Calculated properties

Y2Rh2Sn (C2/c)
functional: r²SCAN
ħω_p (intraband, unscreened): 2.94 eV
lowest principal unscreened plasma frequency: 2.24 eV
lowest-energy plasmon: 13.05 eV
solar energy absorption of an opaque layer: 44 %
luminous transmittance T_lum for a 10 nm thin film: 27 %
spectral width of the indefinite-permittivity range: 0.00 eV